| Compound | Space group | System | Functional | E_surf [J/m²] |
|---|---|---|---|---|
| MgGeF6 | R-3 | (01-12) surface, ending in F over 2 F | r2SCAN | 0.47 |